Computed values

crystal; symmetry; system; theory; remark; result
InGaS2; P4/mmm, #123; -; GGA-PBE; -; "theoretical density 4.945 g/cm³; average nearest-neighbor distance ⟨dNN⟩ 2.742 Å; lattice parameter a 3.902 Å; c-axis length 5.484 Å; ⟨d⟩ from the S site to its 6 NNs 2.753 Å"
InAlP2; P-4m2, #115; -; GFN1-xTB (tight binding); -; "Voigt–Reuss–Hill shear modulus 28.26 GPa; polycrystalline Young's modulus (Hill) 74.69 GPa; elastic modulus C11 114.8 GPa; elastic modulus C12 41.71 GPa; elastic modulus C13 56.17 GPa; elastic modulus C33 90.20 GPa"
Sb2GaP2As; P3m1; -; r²SCAN; -; average DOS within approximately ±0.2 eV of the Fermi level 0.185 states/eV per atom
CsLaV2O7; P4/mmm, #123; -; PBE+U; -; maximum local spin moment 0.000 μ_B
Rb2VPAs; Immm, #71; at 3 GPa; LDA; -; magnetization M 0.40 μB per atom
GeO2; P6422, #181; -; GGA-PBEsol; doubtful; "average nearest-neighbor distance ⟨dNN⟩ 1.754 Å; c-axis length 5.941 Å; ⟨d⟩ from the Ge site to its 4 NNs 1.754 Å"
InGaAlP3; P3m1, #156; (0001) in-plane biaxial strain of +3%, no out-of-plane cell relaxation; GGA-PBEsol; -; lowest Γ-point phonon frequency excluding acoustic modes (imaginary reported as negative) 61.25 cm⁻¹
CsRbPb2Br6; P4/mmm, #123; -; GGA-PBEsol; -; average electron effective mass 0.19 m0
HfZrO4; P-4m2, #115; uniaxially strained by -1.6% along [110]; GGA-PBEsol; -; average transverse strain 0.355 %
Ir2Ni2SiGe3; Pm, #6; at 4 GPa; GGA-PBE; doubtful: the k-mesh, or the interpolation on it, may be too coarse; average DOS within approximately ±0.2 eV of the Fermi level 0.372 states/eV per atom
MgMnTe2; P3m1; -; GGA-PBEsol; not the ground state; lowest Γ-point phonon frequency excluding acoustic modes (imaginary reported as negative) 33.98 cm⁻¹
FeCoPtRh; Pmmm, #47; -; BLYP; doubtful: it includes the strain energy of another functional's geometry; heat of formation -0.03 eV/atom
Ti2Nb2VN5; R3m, #160; biaxial ε∥ = +1%, (0001) plane; GGA-PBEsol; -; average DOS within approximately ±0.2 eV of the Fermi level 0.475 states/eV per atom
Ni4HCl; P2/m, #10; -; revPBE; -; heat of formation 0.23 eV/atom
EuGeN2; P3m1, #156; -; GGA-PBEsol; -; atomic volume 15.4 A^3/atom
GeSiO4; Pmn21; -; HSE06@PBE; -; calculated minimum direct band gap 4.861 eV
RhCo; P-6m2, #187; -; GGA-PBE; -; incompressibility 217 GPa
WFeCu2Sb2; P4mm, #99; uniaxially strained by +4.5% along [110]; GGA-PBEsol; -; "maximum local spin moment 1.927 μ_B; ΔE vs. the undeformed cell 17.58 meV per atom; applied uniaxial stress (σ > 0 for tension) 7.421 GPa"
Co2RhNiP2; P-62m, #189; uniaxially strained by +1% along [0001]; r²SCAN; -; maximum local spin moment 0.946 μ_B
MoReSn2S8; P3m1; -2.4% uniaxial strain along [11-20]; PBE+D3(BJ); -; atomic volume 19.3 A^3/atom
LaYO3; P3m1, #156; -; GGA-PBE; -; heat of formation -3.47 eV/atom
HfTiO4; C2/m, #12; -; GGA-PBE; -; orientationally averaged effective hole mass (harmonic average) 3.058 m0
AlBNAs; P-6m2, #187; -; PBE+D3; -; "elastic modulus C33 26.43 GPa; elastic modulus C44 8.00 GPa; Poisson's ratio (Hill) 0.249"
rutile-type ZrO2; -; -; r2SCAN+rVV10; doubtful: it includes the strain energy of another functional's geometry; energy difference ΔE with respect to the P21/c phase 73.42 meV per atom
In2PAs; I-42d; +0.8% biaxial strain in the (100) plane; GGA-PBEsol; -; atomic volume 27.0 A^3/atom
HfZrN; Pm; +1.5% biaxial strain in the (001) plane; PET-OMat-S (machine-learned potential); -; atomic volume 16.0 A^3/atom
MgCdZn2O4; Pm, #6; -; MACE-MPA-0+D3(BJ) (machine-learned potential); -; atomic volume 13.1 A^3/atom
Pd2Ni2GeSi3; Pm, #6; (001) in-plane biaxial strain of +1.5%, no out-of-plane cell relaxation; GGA-PBE; -; average DOS within approximately ±0.2 eV of the Fermi level 0.327 states/eV per atom
Mn2BiBr; P3m1, #156; -; RPBE; -; calculated electronic band gap 0.55 eV
Nb2V2CN3; Cm, #8; -; GGA-PBE; -; average DOS within approximately ±0.2 eV of the Fermi level 0.466 states/eV per atom
CoAl; R-3m, #166; biaxial ε∥ = +0.5%, (0001) plane; GGA-PBE; doubtful; average DOS within approximately ±0.2 eV of the Fermi level 0.863 states/eV per atom
MoWS4; P-3m1, #164; -; MACE-MPA-0 (machine-learned potential); doubtful: it includes the strain energy of another functional's geometry; heat of formation -0.82 eV/atom